1. F on O's site in amorphous Ga-Zn oxide (Ga:Zn = 5:1), charge -1, as a fluoride ion, with two electrons trapped near it, with F bonded to Ga at 1.90 Å, Ga at 2.05 Å: r²SCAN (remark: a learned potential made the glass) highest defect-mode frequency in the harmonic, fixed-host approximation 437 cm^-1, Bader charge of that F -0.81 e
2. β-Mo$_2$N(001) surface reaction MoO(NH$_2$)Cl$_4$(ad) + H(ad) → MoO(NH$_2$)Cl$_3$(ad) + HCl(ad) (Mo/N termination): harmonic transition-state theory on RPBE//rev-vdW-DF2 (remark: a much lower path may exist; only an estimate, as no saddle converged) log10 of the site-normalized forward rate constant in s⁻¹ at unit coverages, 200 °C -0.5, log10 of the site-normalized forward rate constant in s⁻¹ at unit coverages, 300 °C 2.0, log10 of the site-normalized forward rate constant in s⁻¹ at unit coverages, 400 °C 3.9, log₁₀(k_−1/s⁻¹), reverse step, per site with θ = 1 for each reacting adsorbate, T = 300 °C -10.0
3. (111) surface of silicon with one H atop every top-layer Si atom, etch step H2O2(g) → H2O (near the surface, with no covalent bond to it) + O (on a further Si and a further H), with the surface's Si-H parted (the first reaction of H2O2 near the Si-H end group's bond of (*Si)3SiH), 1.15 nm² slab cell: transition-state theory on RPBE//r2SCAN+rVV10 (remark: r2SCAN+rVV10 missed its lab check on barriers; another bond may react more easily) log10 r (r in s⁻¹ per free site) from the gas phase at 1 Torr, 25 °C -10.9, log10 r (r in s⁻¹ per free site) from the gas phase at 1 Torr, 250 °C -4.8, log10 r (r in s⁻¹ per free site) from the gas phase at 1 Torr, 600 °C -1.4
4. corundum-type gallium(III) oxide, substitutional Mo on the Ga site, 1E20 defects/cc, defect charge +3, free-carrier scattering off: PBEsol (partly with r2SCAN force constants) + T-matrix and Boltzmann transport (remark: the same calculation in r2SCAN missed its lab check on dopants that give free carriers; the defect's scattering is probably a little low; the change in the bonds probably reaches beyond the atoms calculated) average phonon-defect scattering rate at 1.5 THz due to force-constant changes only 5.1 ns⁻¹, average phonon-defect scattering rate at 2 THz due to force-constant changes only 23 ns⁻¹, average phonon-defect scattering rate at 3 THz due to force-constant changes only 160 ns⁻¹, average phonon-defect scattering rate at 4 THz due to force-constant changes only 110 ns⁻¹, average phonon-defect scattering rate at 6 THz due to force-constant changes only 130 ns⁻¹, average phonon-defect scattering rate at 8 THz due to force-constant changes only 140 ns⁻¹
5. Sc-substituted wurtzite GaN (29.2% cation-site substitution), zero external stress, single Ga$_{34}$Sc$_{14}$N$_{48}$ SQS cell, concerted ferroelectric switching via layered hexagonal geometry: LDA (remark: not checked against measurements) switching barrier E$_b$ 217.1 meV per formula unit, energy of the switched state relative to the initial state, with the dopant sites unchanged 1.2 meV per formula unit
6. clean (111)-oriented aluminum surface, recoil ejection of Al from the surface, kick 50° from the outward normal at a random open azimuth to the Al atom, which has 9 Al-Al bonds to the surface and is outermost, 0.83 nm² cell at 0 K, one trajectory after a recoil of 6.658 eV: r2SCAN molecular dynamics potential energy gained by the system at time 12.02 fs 1.01 eV, potential energy gained by the system at time 24.18 fs 1.80 eV, potential energy gained by the system at time 34.03 fs 1.74 eV, potential energy gained by the system at time 44.16 fs 2.40 eV, potential energy gained by the system at time 54.9 fs 2.97 eV, potential energy gained by the system at time 68.57 fs 3.47 eV
7. anatase-type TiO$_2$ with Ti-site co-doping by 1 Al and 1 Ta per 16 formula units, lowest-energy configuration found, zero stress, space group Pmm2, ideal anatase axes a ≤ b: LDA (remark: not checked against measurements) lattice parameter a 3.742 angstrom, cell parameter along the b axis 3.743 angstrom, lattice constant c 9.481 angstrom, cell volume per formula unit 33.20 Å³
8. pseudomorphic magnesium on vanadium (100): r2SCAN+rVV10 (remark: this method missed its lab check on wetting; the slab's magnetism may be an artefact) layer 1 addition energy per atom, relative to the equilibrium bulk metal (negative: wets) -0.57 eV, formation energy per atom of monolayer 2 relative to the unstrained bulk metal 0.08 eV, formation energy per atom of monolayer 3 relative to the unstrained bulk metal 0.06 eV, surface energy change Δγ at 1 ML, with the film metal referenced to its bulk -1.04 J m⁻², adsorption energy per atom of the first monolayer, free-atom reference (positive = exothermic) 2.39 eV, first-monolayer subsurface energy relative to the surface overlayer, per atom (negative if burial is favoured) 1.48 eV
9. IGZO [P2/m, monoclinic], Ga-on-Zn antisite next to an In vacancy, Ga and Zn ordered in rows, charge -1, spin 1/2, on the In site with 6 O at a mean 2.19 Å, about Cs symmetry, nucleus: Ga with 4 O at 1.81 to 1.90 Å, part of the defect, 5.72 Å from the atom with the most spin: DD-PBE0 on HSE06 geometries ⁶⁹Ga quadrupole coupling constant -12.8 MHz, spin-up minus spin-down electron count in the atom's Voronoi cell 0.000 electrons
10. alpha-quartz silicon dioxide [P3$_2$21, trigonal], substitutional Be on the Si site, spin state with total moment 0 μB for defect charge 0 and 1 μB for defect charge -1: r²SCAN (remark: the spin is unsure; a lower electronic state was found; such values missed their lab check) energy released on relaxing charge state 0 from the equilibrium geometry of charge state -1 to its own 0.75 eV, energy released on relaxing charge state -1 from the equilibrium geometry of charge state 0 to its own 4.61 eV
11. SF6 adsorbed on β-Si3N4(0001) with 6.0 OH and 6.0 NH per nm², coverage 0.67 per nm², intact: r2SCAN+rVV10 (remark: the surface is metastable, as it has a lower form) min. nonbonded d(F···H), F in adsorbate, H in surface 2.45 angstrom, largest change in sulfur-fluorine bond length on adsorption 0.019 angstrom
12. Be-substituted wurtzite Zn$_{0.67}$Mg$_{0.33}$O (8.33% cation-site substitution), σ = 0, single SQS configuration, Zn$_{28}$Mg$_{16}$Be$_4$O$_{48}$: HSE06 (remark: not checked against measurements) electromechanical coupling coefficient k_t² 10.8 %
13. N_O defect in a-In-Ga-O (In/Ga = 1/1), O site with Ga–O = 1.83 Å and In–O = 2.11, 2.16 Å before defect formation: HSE06 (relaxed in HSE06) (remark: a learned potential made the glass; not checked against measurements, and a related check on crystals missed; the RPA puts such levels lower in energy; one site in one model) trap depth E$_c$ − E$_t$ (1+/1-) 0.82 eV
14. monoclinic (P21/c) ZrO2 with Mg on 3.12% of the cation sites and compensating vacancies on 1.56% of the O sites, clamped to the polar phase's (111) plane at -1% biaxial strain, in its own lowest orientation, one quasi-random Zr31MgO63 cell: HSE06 on r2SCAN+rVV10 geometries (remark: not checked against measurements; the monoclinic phase is strongly distorted) calculated band gap (counting any defect levels) 5.42 eV
15. the reaction CH3CH2C* → CH3CHC* + H* on Ru(10-15): rev-vdW-DF2 carbon-hydrogen distance in the activated complex (bond being broken) 1.58 angstrom, magnitude of the imaginary frequency at the transition state in the rigid-slab approximation 851 cm^-1, Bader charge on the adsorbate in the transition state (net) -0.53 e, ΔZPE‡ (forward) -0.11 eV
16. Si$_{0.5}$Ge$_{0.5}$(100)-(2×1) slab with one H adsorbed on each atom of the surface dimers, reaction Si-H* + SiH2Cl2 → Si-Cl* + SiH3Cl, at a gas pressure of 10 Pa, in a 1.22 nm² simulation cell: transition-state theory on ωB97M-V//r2SCAN+rVV10 (remark: r2SCAN+rVV10 missed its lab check on sticking probabilities; one random arrangement of the alloy; with estimated vibrations) lg(k/s⁻¹) for the reaction starting from the adsorbed state, 250 °C -3.0
17. the reaction SiHI2* → SiHI* + I* on Mo/Si-terminated tetragonal MoSi2(110): rev-vdW-DF2 (remark: not checked against measurements) reaction energy with each species adsorbed separately 0.15 eV
18. gas-phase reaction PCl2(NEtMe) → PCl2 + NEtMe: ωB97M-V//PBE0-D3(BJ) (remark: not checked against measurements) enthalpy of bond dissociation at 298 K 305.3 kJ/mol, free energy change ΔG for the reaction at 298 K, 1 bar 248 kJ/mol, free energy change ΔG for the reaction at 500 K, 1 bar 209 kJ/mol, free energy change ΔG for the reaction at 700 K, 1 bar 171 kJ/mol
19. In$_2$O$_3$ in the amorphous phase, O atom (bonded to 4 In; 1.93 Å from the defect) at interstitial H (charge +1; as a hydroxyl; nearest metals In at 2.5 Å, In at 2.5 Å, In at 2.6 Å, In at 2.7 Å and In at 2.8 Å): HSE06 on r2SCAN geometries (remark: such values missed their lab check; a learned potential made the glass) electric quadrupole coupling constant C_Q of the O-17 nucleus 1.70 MHz
20. aqueous cleavage of the As-O bond of As(OH)2-OAs(OH)2 (a cluster model of the native oxide of a III-V compound of As) by H2O2 (keeping its O-O bond), 3 additional explicit H₂O, etchant at 1 mol L⁻¹, alternative pathway (associative) rather than the lowest found: PBE0-D3(BJ)/SMD//B3LYP-D4 (remark: this method missed its lab check) Gibbs energy of activation at 25 °C taken as the largest increase from the reactants or any preceding minimum 96.6 kJ/mol
21. rock-salt titanium mononitride [Fm$\bar{3}$m, cubic], substitutional S on the N site: PBEsol (remark: not checked against measurements) principal value of the isotropic elastic dipole tensor, P (positive = expansive) 19.8 eV
22. niobium metal [Im$\bar{3}$m, cubic], Re_Nb at the (112) CTB, laterally displaced from the ideal structure: r²SCAN (remark: not checked against measurements) ΔE$_{seg}$ (site adjacent to the fault plane, nearest position, negative = segregation favored) 0.255 eV, segregation energy at the lowest-energy site near the fault (negative = bound) 0.061 eV
23. zinc(II) oxide [P6$_3$mc, hexagonal], (10$\bar{1}$0) face, WZ, 19.6 Å slab, (1×1) relaxed, cut through a 1.87 Å layer gap, Zn+O termination on each face, top O atom: r²SCAN vertical shift from the bulk lattice site (positive towards the vacuum) -0.02 angstrom, lateral atomic relaxation from the bulk-truncated position 0.05 angstrom, Bader charge -1.22 e, minimum O-Zn distance 1.845 angstrom
24. Lu-substituted wurtzite AlN (33.3% cation-site substitution), (0001) film, ε$_{xx}$ = ε$_{yy}$ = +2%, single SQS cell (Al$_{32}$Lu$_{16}$N$_{48}$), lowest unconstrained switching pathway found, 48 f.u. switched: r²SCAN (remark: not checked against measurements) switching barrier E$_b$ 44.7 meV per formula unit
25. V_O defect in amorphous In-Ga-Zn oxide, In/Ga/Zn = 10/1/1, 177-atom model no. 5: HSE06 (relaxed in HSE06) (remark: a learned potential made the glass; not checked against measurements; the RPA puts such levels lower in energy) E$_c$ − E(+2/0), lowest-energy site for each charge state -0.37 eV
26. BN [F-43m], Al on B's site: DD-RSH-CAM only stable charge state q 0.00 e
27. amorphous HfO$_2$ with 6.7 OH/nm², reaction O-H* + Hf(NMe2)4 → O-Hf(NMe2)3* + HNMe2 (Hf(NMe2)4 = tetrakis(dimethylamido)hafnium) at a full inhibitor layer of bis(dimethylamino)dimethylsilane (bound by SiMe2(NMe2)2 + H* → SiC4H12N* + C2H7N; 1.7 per nm²), less one molecule per cell,, at a gas pressure of 10 Pa, in a 1.19 nm² simulation cell: transition-state theory on ωB97M-V//r2SCAN+rVV10 (remark: not checked against measurements; one patch of a glass that a learned potential made; other bonds change too; with estimated vibrations) lg(k/s⁻¹) for the reaction starting from the adsorbed state, 250 °C 11.5, log10 of the reverse rate constant in s⁻¹ at 250 °C 11.5, log10 of the reaction probability per surface collision at 250 °C 0.0
28. amorphous HfO2 between Ti3AlC(001) electrodes, O vacancy (1.8 Å into the amorphous HfO2 from the electrode's outer plane; nearest its centre are Al at 1.7 Å, Hf at 2.1 Å and Hf at 2.2 Å) in a stack: PBEsol on r2SCAN geometries (remark: atoms' shifts narrowly missed their lab check; one small model of the interface; the stack's own moments are left out) initial-state contribution to the defect-induced Al 2p binding-energy shift of an atom 1.7 Å from the defect's center -0.14 eV, initial-state contribution to the defect-induced Hf 4f binding-energy shift of an atom 2.1 Å from the defect's center 0.02 eV, initial-state contribution to the defect-induced Hf 4f binding-energy shift of an atom 2.2 Å from the defect's center 0.09 eV, initial-state contribution to the defect-induced O 1s binding-energy shift of an atom 2.4 Å from the defect's center 0.12 eV, initial-state contribution to the defect-induced O 1s binding-energy shift of an atom 2.6 Å from the defect's center 0.09 eV, initial-state contribution to the defect-induced O 1s binding-energy shift of an atom 2.8 Å from the defect's center 0.06 eV
29. pseudomorphic molybdenum on iridium (111), 2-layer film: r2SCAN+rVV10 Φ 5.23 eV, d$_{min}$(first layer–Ir_sub) 2.68 angstrom, Bader partial charge per atom in the first layer 0.41 e, magnitude of the topmost atomic layer's Hirshfeld magnetic moment per atom (spin only) 0.00 μ_B, surface d-band center vs. E$_F$, top layer 0.00 eV
30. K–Cr pair (neutral atoms, isolated), lowest electronic state found, relative to the separated-atom limit: scalar-relativistic MP2 (remark: not checked against measurements; less sure, as one determinant describes the pair poorly) potential energy of interaction with the atoms 2 Å apart 2.194 eV, potential energy of interaction with the atoms 2.2 Å apart 1.125 eV, potential energy of interaction with the atoms 2.4 Å apart 0.470 eV, potential energy of interaction with the atoms 2.6 Å apart 0.054 eV, potential energy of interaction with the atoms 2.8 Å apart -0.198 eV
31. CoH(PF$_3$)* → CoH* + PF$_3$* on Si-terminated CoSi$_2$(111): harmonic transition-state theory on rev-vdW-DF2 (remark: this method missed its lab check on barriers; the barrier may be too low, as DFT didn't follow the whole path) lg(k$_{fwd}$/s⁻¹) at 200 °C -1.9, lg(k$_{fwd}$/s⁻¹) at 300 °C 0.9, lg(k$_{fwd}$/s⁻¹) at 400 °C 2.9, log₁₀(k_−1/s⁻¹), reverse step, per site with θ = 1 for each reacting adsorbate, T = 300 °C 5.3
32. gaseous SiOF, name: fluorooxosilicon: B2GP-PLYP-D3(BJ)//ωB97X-D3(BJ) (remark: not checked against measurements) vertical IP 10.84 eV, vertical electron affinity 2.53 eV, electron affinity (adiabatic) 2.86 eV, vertical detachment energy of the anion 3.27 eV